Calculated properties

formula, symmetry, theory, result
V4CAs2N, "P-3m1, #164", r2SCAN, number of electrons in occupied 3d states per V atom 3.8; normalized first moment of the occupied V 3d projected density of states about E_F -2.77 eV; number of electrons in occupied 2p states per C atom 3.3; normalized first moment of the occupied C 2p projected density of states about E_F -4.51 eV; number of electrons in occupied 4s states per As atom 1.6; normalized first moment of the occupied As 4s projected density of states about E_F -11.97 eV
ordered RhSn0.75Si0.25, "Pm, #6", r2SCAN, number of electrons in occupied 4d states per Rh atom 8.5; normalized first moment of the occupied Rh 4d projected density of states about E_F -2.58 eV; number of electrons in occupied 5s states per Sn atom 1.4; normalized first moment of the occupied Sn 5s projected density of states about E_F -7.71 eV; number of electrons in occupied 5p states per Sn atom 2.4; normalized first moment of the occupied Sn 5p projected density of states about E_F -3.42 eV
Sc6AlAs2Se3, "C2/m, #12", r2SCAN, number of electrons in occupied 3d states per Sc atom 1.9; normalized first moment of the occupied Sc 3d projected density of states about E_F -2.81 eV; number of electrons in occupied 3p states per Al atom 2.6; normalized first moment of the occupied Al 3p projected density of states about E_F -1.45 eV; number of electrons in occupied 4s states per As atom 1.6; normalized first moment of the occupied As 4s projected density of states about E_F -11.50 eV
ordered W0.5Mo0.5Ni3, "Pmm2, #25", r2SCAN, number of electrons in occupied 5d states per W atom 5.1; normalized first moment of the occupied W 5d projected density of states about E_F -3.65 eV; number of electrons in occupied 4d states per Mo atom 5.4; normalized first moment of the occupied Mo 4d projected density of states about E_F -3.43 eV; number of electrons in occupied 3d states per Ni atom 8.8; normalized first moment of the occupied Ni 3d projected density of states about E_F -2.42 eV
Zn2Ti2SnO7, "Cmc2_1, #36", r2SCAN, number of electrons in occupied 3d states per Zn atom 9.9; normalized first moment of the occupied Zn 3d projected density of states about the VBM -5.21 eV; number of electrons in occupied 3d states per Ti atom 2.1; normalized first moment of the occupied Ti 3d projected density of states about the VBM -3.75 eV; number of electrons in occupied 5s states per Sn atom 1.7; normalized first moment of the occupied Sn 5s projected density of states about the VBM -3.70 eV
C17H12N2O, "P-1, #2", r²SCAN+rVV10, number of electrons in occupied 2p states per C atom 2.8; normalized first moment of the occupied C 2p projected density of states about the VBM -4.89 eV; number of electrons in occupied 1s states per H atom 0.7; normalized first moment of the occupied H 1s projected density of states about the VBM -5.68 eV; number of electrons in occupied 2p states per O atom 4.2; normalized first moment of the occupied O 2p projected density of states about the VBM -4.68 eV
Fe6GaGe, "P-6m2, #187", r2SCAN, number of electrons in occupied 3d states per Fe atom 6.8; normalized first moment of the occupied Fe 3d projected density of states about E_F -2.64 eV; number of electrons in occupied 4s states per Ga atom 1.3; normalized first moment of the occupied Ga 4s projected density of states about E_F -7.65 eV; number of electrons in occupied 4p states per Ga atom 2.8; normalized first moment of the occupied Ga 4p projected density of states about E_F -3.84 eV
C7H6ClNO3S, "P2_1/c, #14", r²SCAN+rVV10, number of electrons in occupied 2p states per C atom 2.8; normalized first moment of the occupied C 2p projected density of states about the VBM -4.87 eV; number of electrons in occupied 1s states per H atom 0.7; normalized first moment of the occupied H 1s projected density of states about the VBM -5.89 eV; number of electrons in occupied 2p states per O atom 4.5; normalized first moment of the occupied O 2p projected density of states about the VBM -3.52 eV